Calculated properties

Compound  Space group  Functional  Result
InGaAl2P3As  Pm  PBEsol  ΔH_f -0.39 eV per atom
L10 PdPt  -  PET-OMat-S (machine-learned potential)  compression modulus 204 GPa